DFT results

| Formula | Space group | Case | Theory | Remark | Result |
|---|---|---|---|---|---|
| Nb | Im-3m | Cr on Nb's site at the 1/2⟨111⟩ screw dislocation, Burgers vector 1/2⟨111⟩, line along ⟨111⟩, one defect per 8.5 Å of line | DFT (PBEsol) | the same calculation in r2SCAN missed its lab check in other metals; only the best place tried, as it's hardly bound or is repelled | segregation energy to the dislocation, sign chosen so that positive means attraction 0.02 eV |
| C | Fd-3m, cubic | interstitial oxygen atom at a pure-edge Lomer dislocation, Burgers vector 1/2⟨110⟩, line along ⟨110⟩, glide plane (001), core structure: 5/7 ring, one defect per 10.1 Å of line | DFT (r2SCAN) | this method missed its lab check in Si; the crystal between the cell's cores is strongly sheared | binding energy to the dislocation (positive = attractive) at a Fermi level 0.05 eV above the VBM 7.87 eV; binding energy to the dislocation (positive = attractive) at a Fermi level 3.5 eV above the VBM 7.87 eV |